First-principles data

With DFT (PBEsol), we obtain for rock-salt LaAs (under an applied pressure of 1 GPa) (remark: doubtful) an electronic density of states near the Fermi level (within about 0.2 eV) of 0.121 states/eV per atom.

Calculations on TaVH in Cm, monoclinic with optB88-vdW yield an electronic density of states near the Fermi level (within about 0.2 eV) of 0.640 states/eV per atom and an average electron speed at the Fermi level of 4.350 10⁵ m/s.

With DFT (PBEsol), we obtain for Ta$_{2}$W$_{2}$MoN$_{5}$ in P3m1, trigonal (remark: doubtful: the k-mesh, or the interpolation on it, may be too coarse) an electronic density of states near the Fermi level (within about 0.2 eV) of 0.389 states/eV per atom.

Calculations on CoNi2Cu in R3m with WC yield an electronic density of states near the Fermi level (within about 0.2 eV) of 1.014 states/eV per atom, an average electron speed at the Fermi level of 3.024 10⁵ m/s, a spin polarization P close to the Fermi level of -64.63 % and a maximum atom-resolved spin moment of 1.601 Bohr magnetons.

With DFT (PBEsol), we obtain for Ag$_{5}$PdSn$_{2}$ in Pmm2, orthorhombic an electronic density of states near the Fermi level (within about 0.2 eV) of 0.293 states/eV per atom.

Calculations on ordered Ta$_{0.5}$Nb$_{0.5}$N in P$\bar{6}$m2, hexagonal (biaxial ε$_{∥}$ = +1.5%, (0001) plane) with LDA (VWN) yield an electronic density of states near the Fermi level (within about 0.2 eV) of 0.207 states/eV per atom and an average electron speed at the Fermi level of 4.795 10⁵ m/s.

With r2SCAN meta-GGA, we obtain for TiVMoN$_{3}$ in P3m1, trigonal (under an applied pressure of 3 GPa) an electronic density of states near the Fermi level (within about 0.2 eV) of 0.492 states/eV per atom.

Calculations on PtNi$_{3}$Ge$_{4}$ in R3, rhombohedral with DFT (PBEsol) yield an electronic density of states near the Fermi level (within about 0.2 eV) of 0.399 states/eV per atom.

With DFT-LDA, we obtain for NiCuAl in F$\bar{4}$3m, cubic (at the lattice parameters of PtCuAl) an electronic density of states near the Fermi level (within about 0.2 eV) of 0.593 states/eV per atom, an average electron speed at the Fermi level of 6.630 10⁵ m/s and a maximum atom-resolved spin moment of 0.000 Bohr magnetons.

Calculations on Li$_{3}$Cr$_{2}$Zn$_{3}$ in P4mm, tetragonal ((001) biaxial strain, ε$_{∥}$ = +1.5%, ε$_{⊥}$ = 0) with DFT-LDA yield an electronic density of states near the Fermi level (within about 0.2 eV) of 0.546 states/eV per atom, a spin polarization P close to the Fermi level of -16.11 % and a maximum atom-resolved spin moment of 3.830 Bohr magnetons.

Calculations on a two-dimensional structure of ordered Hf$_{0.5}$Zr$_{0.5}$Se$_{1.5}$Te$_{0.5}$ (biaxial in-plane strain ε = -0.5%) with RPBE (remark: doubtful) yield an electronic density of states near the Fermi level (within about 0.2 eV) of 0.143 states/eV per atom.

With RPBE, we obtain for CoCu in P$\bar{6}$m2, hexagonal (uniaxial strain ∥ [11$\bar{2}$0]: -1%) an electronic density of states near the Fermi level (within about 0.2 eV) of 0.923 states/eV per atom, an average electron speed at the Fermi level of 3.396 10⁵ m/s, a spin polarization P close to the Fermi level of -64.62 %, a maximum atom-resolved spin moment of 1.656 Bohr magnetons, an energy difference ΔE with respect to the unstrained lattice of 0.699 meV per atom and a stress along the uniaxial loading direction (positive for tension) of -1.997 GPa.

Calculations on alpha-MnS in Fm-3m (+2.4% biaxial strain in the (001) plane) with revPBE (remark: not the ground state) yield an electronic density of states near the Fermi level (within about 0.2 eV) of 0.440 states/eV per atom, an average electron speed at the Fermi level of 5.009 10⁵ m/s, a spin polarization P close to the Fermi level of 10.51 % and a maximum atom-resolved spin moment of 4.248 Bohr magnetons. Experimentally, unstrained MnS (α, Fm-3m) has an ordered moment of 5 μB (for Mn, low temperature, neutron diffraction).

With DFT (PBEsol), we obtain for TiN in Fm-3m (on the lattice of ZrN) an electronic density of states near the Fermi level (within about 0.2 eV) of 0.578 states/eV per atom, an average electron speed at the Fermi level of 5.529 10⁵ m/s, an arithmetic mean of the Voigt and Reuss shear moduli of 87.05 GPa, an isotropic Young's modulus in the Voigt–Reuss–Hill (VRH) scheme of 196.3 GPa, a C11 of 153.3 GPa and a C12 of 55.20 GPa. Experimentally, unstrained TiN (NaCl type, Fm-3m) has a Young's modulus of 390 GPa. Experimentally, unstrained TiN (cubic, Fm-3m) has a shear modulus of 192 GPa.

Calculations on RuCuTi$_{2}$ in P4/mmm, tetragonal with DFT (PBE) yield an electronic density of states near the Fermi level (within about 0.2 eV) of 0.953 states/eV per atom and an average electron speed at the Fermi level of 2.700 10⁵ m/s.

Calculations on ZrPt$_{2}$NiSi$_{4}$ in Pm, monoclinic with DFT (PBE) yield an electronic density of states near the Fermi level (within about 0.2 eV) of 0.550 states/eV per atom.